Within DFT (r2SCAN), the NbRh$_{3}$(0001) surface [P6$_{3}$/mmc, #194] is found to have a workfunction of 5.0 eV.
The (101) surface of KPb5ScO12 [C2/m] was studied in DD-RSH-CAM, as a correction to r2SCAN+rVV10, where its IP (DD-RSH-CAM) equals 8.10 eV and its E$_{vac}$ − E$_{CBM}$ (DD-RSH-CAM) equals 5.24 eV.
Within hybrid DFT (HSE06), Se$_{3}$S [C2, #5] is found to have a theoretical lowest direct bandgap of 2.06 eV and a theoretical SOC-corrected band gap of 1.84 eV.
Within hybrid DFT (HSE06), MgGa$_{2}$S$_{4}$ [Pnma, #62] is found to have a theoretical electronic band gap of 2.9 eV.
Within r2SCANh, Al4SbAs3 [P-43m] is found to have an average volume per atom of 24 Å3/atom.
Within DFT (r2SCAN), CaYGaGeO$_{6}$ [Pm, #6] is found to have a formation enthalpy of -2.7 eV/atom.
the GaB$_{3}$As$_{4}$(100) surface [I$\bar{4}$2m, #121] was studied in r2SCAN+rVV10, where its specific surface energy equals 1.3 J m-2.
SrCu$_{10}$MnSb$_{4}$S$_{13}$ [Fmm2, #42] was studied in hybrid DFT (HSE06), where its formation enthalpy equals -0.5 eV/atom.